DFT results

## tetragonal Ta<sub>2</sub>Zn<sub>2</sub>Ba<sub>4</sub>O<sub>11</sub> in No. 139
HSE06 hybrid DFT results
calculated electronic band gap: 4.46 eV

## TaS in R-3m
DFT (PBE) results
calculated electronic band gap: 0.00 eV

## tetragonal FeCoCsO<sub>4</sub> in No. 82
HSE06 hybrid DFT results
calculated electronic band gap: 2.91 eV

## hexagonal Rh<sub>6</sub>MgSb<sub>4</sub> in No. 187
r2SCAN meta-GGA results
calculated electronic band gap: 0.00 eV

## orthorhombic SrBaSiO<sub>4</sub> in No. 36
HSE06 hybrid DFT results
calculated electronic band gap: 5.74 eV

## tetragonal InTlK<sub>2</sub>Te<sub>4</sub> in No. 121
HSE06 hybrid DFT results
calculated electronic band gap: 1.06 eV

## orthorhombic ZnCdMg<sub>4</sub>N<sub>4</sub> in No. 24
HSE06 hybrid DFT results
calculated electronic band gap: 1.58 eV

## monoclinic AgBAs<sub>2</sub>S<sub>5</sub> in No. 3
r2SCAN meta-GGA results
calculated electronic band gap: 1.31 eV

## monoclinic K<sub>2</sub>Rb<sub>3</sub>I<sub>5</sub> in No. 12
r²SCAN+rVV10 results
calculated electronic band gap: 4.12 eV

## rhombohedral LuLiTe<sub>2</sub> in No. 166
r²SCAN+rVV10 results
calculated electronic band gap: 1.32 eV

## ZrVFe4Sn2 in P4/mmm
DFT-LDA results
calculated electronic band gap: 0.00 eV

## monoclinic potassium hexachloroplumbate in No. 14
HSEsol results
calculated electronic band gap: 3.03 eV

## trigonal AuYTe<sub>2</sub> in No. 156
r²SCAN+rVV10 results
calculated electronic band gap: 0.70 eV

## orthorhombic Bi<sub>3</sub>SrBa<sub>2</sub>K<sub>3</sub> in No. 44
HSE06 hybrid DFT results
calculated electronic band gap: 1.23 eV

## orthorhombic MoRbF<sub>4</sub> in No. 36
HSE06 hybrid DFT results
calculated electronic band gap: 4.16 eV

## monoclinic TiY<sub>2</sub>BaO<sub>6</sub> in No. 4
HSE06 hybrid DFT results
calculated electronic band gap: 5.18 eV

## tetragonal Fe<sub>3</sub>Rb<sub>4</sub>Cl<sub>12</sub> in No. 139
r²SCAN+U+rVV10 results
calculated electronic band gap: 1.32 eV

## rhombohedral silica in No. 148
HSE06 hybrid DFT results
calculated electronic band gap: 7.44 eV
lab value: SiO2 (phase not stated): band gap 9.2 eV

## orthorhombic AuLi<sub>3</sub>O<sub>4</sub> in No. 65
HSE06 hybrid DFT results
calculated electronic band gap: 1.12 eV

## Fe3Co3AsP2 in Imm2
r2SCAN meta-GGA results
calculated electronic band gap: 0.00 eV

## orthorhombic MnCsF<sub>4</sub> in No. 55
r2SCAN meta-GGA results
calculated electronic band gap: 1.42 eV

## Ca2InTaO6 in I4/m
HSE06 hybrid DFT results
calculated electronic band gap: 5.72 eV

## orthorhombic IrBiSe in No. 31
HSE06 hybrid DFT results
calculated electronic band gap: 0.16 eV

## trigonal Bi<sub>2</sub>Ca<sub>2</sub>TeCl<sub>5</sub> in No. 164
HSE06 hybrid DFT results
calculated electronic band gap: 0.54 eV